DFT results

B3LYP run on Ga4Se4TeS (Pmm2), 2 + 2 superlattice finished: E_onset (α = 10 μm⁻¹) = 3.666 eV, reflectance at 589 nm = 18.62 %, refractive index at a wavelength of 589 nm = 2.518, extinction coefficient κ (λ = 589 nm) = 0.000, refractive index at a wavelength of 193 nm = 2.601, extinction coefficient κ (λ = 193 nm) = 1.922